According to rev-vdW-DF2, an ordered monolayer of the carboxylic acid C13H23F3O2 (R-COOH → RCOO* + ½ H2, R = 12,12,12-trifluorododecyl) on clean Mo(110) single-crystal surface (molecules packed at 4.09 per nm², 2 to a cell) (remark: not checked against measurements) has a surface work function prior to functionalisation of 4.84 eV.
At the PBEsol on r²SCAN geometries level, an additional aluminum atom in the amorphous La₂O₃ matrix (charge state +3, averaged over cells) (remark: not checked against measurements; a learned potential made the glass; may be too low, as a lower state was found; a lower path may be missing) shows a migration barrier over 10 Å from the lowest-energy site of 5.17 eV.
At the RPBE//r²SCAN+rVV10 level, the reaction OH(surface) + HCl(g) → Cl(surface) + H2O(g) on GaN(0001) with 75% of the surface Ga atoms terminated by OH and 25% by H₂O, after replacement of 8.6 OH/nm² with Cl (1.05 nm² supercell) (remark: not checked against measurements; a rebuilt layer, which a real surface needn't reach; the polar slab has an unscreened field; the starting surface has a lower form) shows a mean ΔE_rxn from zero up to this coverage of -0.19 eV and an average reaction energy from 5.7 per nm² to this coverage of 0.23 eV.
At the transition-state theory on optB88-vdW//r²SCAN+rVV10 level, the reaction O-H* + Hf(OiPr)4 → O-Hf(OiPr)3* + iPrOH (Hf(OiPr)4 = tetraisopropoxohafnium) on amorphous SiO₂ surface with an OH density of 4.1 nm⁻² (supercell area 1.45 nm², p_gas = 10 Pa) (remark: not checked against measurements; one patch of a glass that a learned potential made; the slab has a lower form) shows an Arrhenius-form activation energy for release of the gaseous product from the surface at 250 °C of 0.91 eV and a lg(k_des/s⁻¹) for gaseous product desorption, T = 250 °C of 8.9.
According to r²SCAN+rVV10, one N2 molecule in SiO₂ (amorphous, Si:OH = 6:1, model formula Si₃₆O₇₅H₆) (at rest in the lowest-energy site of one cell, centered 3.01 Å from the nearest atom of the pristine glass, shortest contact N–O 3.02 Å) (remark: the glass is a bond-switching model) has a harmonic wavenumber ν̃ of the highest-frequency guest mode in a rigid glass matrix of 2500 cm⁻¹, a 2nd largest harmonic wavenumber of the guest species with the host immobilized of 130 cm⁻¹, a harmonic wavenumber ν̃ of the 3rd highest guest mode in a rigid glass matrix of 110 cm⁻¹, a 4th highest harmonic frequency of the guest (host atoms fixed) of 80 cm⁻¹, a 5th highest harmonic frequency of the guest (host atoms fixed) of 70 cm⁻¹ and a 6th highest harmonic frequency of the guest (host atoms fixed) of 60 cm⁻¹.
According to r²SCAN with semicore states, an In atom (bonded to 5 O at 2.05 to 2.30 Å) in InGaZnO₄ (amorphous, quench rate = 3 K/ps) (pristine, quenched model 8) (remark: such values missed their lab check, which had only other elements; a learned potential made the glass; the sign means little, as η is near 1) has a ¹¹⁵In quadrupolar coupling constant C_Q of 332 MHz.
At the RPBE on rescaled r²SCAN geometries level, one additional C atom incorporated in an amorphous Ti₄₂Si₈N₅₀ matrix (in one cell, at the most stable site, with nearby atoms Si 1.84, Si 1.91, Ti 2.16, Ti 2.28, Ti 2.31, Ti 2.39 Å away, without zero-point energy) (remark: not checked against measurements; a learned potential made the glass) shows a solution energy at the most stable site (per atom, from diamond) of -1.01 eV.
At the LC-ωPBE-D3(BJ)/SMD//B3LYP-D4 level, the aqueous cleavage of the Sn-O bond of Sn(CH3)(OH)2-OSn(OH)2CH3 (a cluster model of a tin-oxo resist) by two HF (with 3 extra waters treated explicitly, 1 mol L⁻¹ preassembled etchant, metal first coordinates the incoming group) (remark: this method missed its lab check; the change with temperature is unreliable; the metal has fewer neighbors than in many solids, so may react far more easily than its film; the metal may hold too few waters; ωB97M-V's barriers on metals are below measured ones; forms with a further bridge, which can be much lower, were left out) shows a log10 of the Eyring rate constant per bond (s⁻¹) at 80 °C and 1 M preassociated etchant of 7.7.
According to one-shot HSE06 on r²SCAN+rVV10 orbitals and geometries, a free-standing (001) film of 10 cation layers cut from anatase (I41/amd) TiO2 (bare) (remark: not checked against measurements) has a surface energy γ (mean of both faces) of 1.08 J/m^2.
According to RPBE//r²SCAN+rVV10, the removal of one surface atom as SiCl(g) on Si(111):H, one H on each top Si atom, after substituting Cl for 2.6 H per nm² (1.15 nm² supercell) (remark: not checked against measurements; an upper bound) has a removal energy of the most easily removed site found, with surface species providing any ligands of 5.19 eV.
According to rev-vdW-DF2 on r²SCAN+rVV10 geometries, one Fe atom on free-standing monolayer h-BN with a single B vacancy whose 3 rim atoms are replaced by O (remark: not checked against measurements; assumes that the spin changes freely) has an out-of-plane migration barrier through the layer from the landing site of 1.62 eV.
At the B2GP-PLYP-D3(BJ)//ωB97X-D3(BJ) level, the gas-phase dissociation GeMeBr2 → GeBr2 + CH3 (remark: not checked against measurements) shows a BDE(0 K) of 1.29 eV.
At the ωB97M-V//ωB97X-D3(BJ) level, the CN⁻ + H dissociation channel of electron attachment to an isolated HNC molecule (parent molecule: hydrogen isocyanide) (remark: not checked against measurements) shows a thermochemical threshold at 0 K of 0.94 eV.
According to harmonic transition-state theory on RPBE//rev-vdW-DF2, the elementary step Mo(NH₂)Br₃* → MoBr₃* + NH₂* on the Mo/N termination of β-Mo₂N(001) (remark: a reactant or product has no intact minimum; further bonds break past the saddle) has a log10(kf/s⁻¹) at 200 °C of 1.3, a log10(kf/s⁻¹) at 300 °C of 3.3 and a log10(kf/s⁻¹) at 400 °C of 4.8.
According to RPBE, the Σ3 (77-8)/(-1-14)[1-10] asymmetric tilt grain boundary in bcc W (remark: not checked against measurements) has an interfacial work of separation of 5.79 J/m^2.
At the r²SCAN+rVV10 level, polar Pca2₁ ZrO₂ containing Lu on 6.25% of cation sites together with compensating O-site vacancies on 1.56% of O sites ((001) thin film under +2% epitaxial strain, equal biaxial, one Zr₃₀Lu₂O₆₃ SQS supercell, single-domain, Cartesian 1 along the longest lattice vector of the polar cell, 3 along +P with fluorite as the zero of polarization) (remark: not checked against measurements) shows an e33 piezoelectric coefficient of -2.02 C m⁻², an e31 piezoelectric coefficient of -2.58 C m⁻², an e32 piezoelectric coefficient of -1.98 C m⁻², an e15 piezoelectric coefficient of -0.46 C m⁻² and an e24 piezoelectric coefficient of 0.55 C m⁻².